Simulation summary

PBEsol run on alpha-Ga₂O₃, point defect Hᵢ, q = +1 finished: distance from H to Ga (the 2nd nearest Ga) = 2.22 Å, stretching force constant between H and Ga (the 2nd nearest Ga) = 3.1 eV/Å², distance from H to O (the 3rd nearest O) = 2.31 Å, stretching force constant between H and O (the 3rd nearest O) = -0.4 eV/Å², distance from H to Ga (the 3rd nearest Ga) = 2.41 Å, stretching force constant between H and Ga (the 3rd nearest Ga) = 2.0 eV/Å²
PBEsol run on GaN, point defect H_{N}, neutral charge state, relaxed off-site H, interstitial-vacancy-like configuration (remark: from a small supercell, whose images affect the defect strongly) finished: distance from H to Ga (the 2 nearest Ga among the neighbors of H and of its starting site) = 1.67 Å, stretching force constant between H and Ga (the 2 nearest Ga among the neighbors of H and of its starting site) = 4.0 eV/Å², distance from H to N (the 3 nearest N among the neighbors of H and of its starting site) = 2.55 Å, stretching force constant between H and N (the 3 nearest N among the neighbors of H and of its starting site) = 2.2 eV/Å², distance from H to N (the 4th nearest N among the neighbors of H and of its starting site) = 2.56 Å, stretching force constant between H and N (the 4th nearest N among the neighbors of H and of its starting site) = 2.2 eV/Å²
r2SCAN run on GaP, point defect H_{P}, defect charge +2, H relaxes away from the ideal site finished: distance from H to Ga (the nearest Ga among the neighbors of H and of its starting site) = 1.64 Å, distance from H to Ga (the 2nd to 4th nearest Ga among the neighbors of H and of its starting site) = 3.07 Å
HSE06 run on GaAs, point defect H_{As}, neutral charge state, relaxed off-site H, interstitial-vacancy-like configuration (remark: from a small supercell, whose images affect the defect strongly) finished: distance from H to Ga (the nearest Ga among the neighbors of H and of its starting site) = 1.58 Å, distance from H to Ga (the 2nd to 3rd nearest Ga among the neighbors of H and of its starting site) = 2.79 Å, distance from H to Ga (the 4th nearest Ga among the neighbors of H and of its starting site) = 3.03 Å, distance from H to As (the 2 nearest As among the neighbors of H and of its starting site) = 3.24 Å